Calculated properties

compound	symmetry	system	functional	remark	surface energy [J/m²]
tetragonal LiTlSe2 (lithium thallium selenide)	I-42d, no. 122	(110) facet, thickness t = 6.3 Å	WC	doubtful: it includes the strain energy of another functional's geometry	0.35
(010) monoclinic La-Rh-In compound La3Rh2In3 surface	C2/m, no. 12	thickness t = 11.9 Å	HSEsol	doubtful: it includes the strain energy of another functional's geometry	1.27
(100) tetragonal Sr-Au-Bi compound SrAuBi2 surface	P4/nmm, no. 129	thickness t = 9.5 Å	r²SCAN+SOC	doubtful: it includes the strain energy of another functional's geometry	0.43
(11-20) hexagonal YH2Cl surface	P6/mmm, no. 191	thickness t = 7.6 Å	PET-MAD-S 1.6 (machine-learned potential)	-	0.51
(100) orthorhombic Pb3S2Se surface	Immm, no. 71	thickness t = 4.2 Å	PET-OMat-S (machine-learned potential)	-	0.18
(100) tetragonal Sr-Pd-Au-Sn compound SrPdAuSn2 surface	P4/nmm, no. 129	thickness t = 4.7 Å	HSEsol	doubtful: it includes the strain energy of another functional's geometry	0.84
(110) cubic Ta-Mn-Fe compound Ta2MnFe surface	Fm-3m, no. 225	thickness t = 4.3 Å	PBEsol	-	2.71
orthorhombic PtTe5 (platinum telluride)	Cmmm, no. 65	(100) facet, thickness t = 6.2 Å	MS-B86bl	doubtful: it includes the strain energy of another functional's geometry	0.50
tetragonal Ta2NbGe2 (tantalum niobium germanide)	P4/mbm, no. 127	(100) facet, thickness t = 6.8 Å	vdW-DF2	-	1.58
NiSn6Bi	C2/m	(110) surface, 10.3 Å film	PBEsol	-	0.59
(11-20) trigonal Sc-Pd-Ag-Ga compound ScPd2AgGa2 surface	P-3m1, no. 164	thickness t = 8.8 Å	HSE06	doubtful: it includes the strain energy of another functional's geometry	1.29
(100) monoclinic Ag-Al compound AgAl surface	C2/m, no. 12	thickness t = 4.1 Å	PBEsol	-	1.21
(100) tetragonal Y-Zn-Sn compound YZnSn2 surface	P4/nmm, no. 129	thickness t = 6.5 Å	PBEsol	-	1.07
V5Pd7	C2/m	(100) surface, 8.1 Å film	PET-OMat-S (machine-learned potential)	-	1.96
tetragonal Ag4Si (silver silicide)	P-42_1c, no. 114	(001) facet, thickness t = 8.6 Å	SCC-DFTB (tight binding)	-	0.99
eta-Ti3N2	R-3m	(11-20) surface, 4.5 Å film	PBEsol	-	2.83
monoclinic RaCoN3 (radium cobalt nitride)	C2/m, no. 12	(010) facet, thickness t = 8.9 Å	PET-MAD-S 1.6 (machine-learned potential)	-	0.55
W7Ni6	R-3m	(10-11) surface, 4.1 Å film	r²SCAN+rVV10	-	3.56
Ba3Sr	P-6m2	(11-20) surface, 8.6 Å film	rev-vdW-DF2	doubtful: it includes the strain energy of another functional's geometry	0.41
MgNbRuAl	F-43m	(110) surface, 4.4 Å film	PBEsol	-	1.86
(111) L12 AgCu3 surface	-	thickness t = 6.4 Å	EAM (force field)	-	1.27
tetragonal MnAlSi (manganese aluminum silicide)	P4/nmm, no. 129	(001) facet, thickness t = 11.4 Å	HSE06	doubtful: it includes the strain energy of another functional's geometry	1.28
(100) tetragonal Ga-Sn-Bi compound Ga2Sn2Bi surface	P4/mbm, no. 127	thickness t = 12.8 Å	LDA	doubtful: it includes the strain energy of another functional's geometry	0.47
(11-20) trigonal InAlNSb surface	P3m1, no. 156	thickness t = 7.8 Å	vdW-DF-cx	-	0.37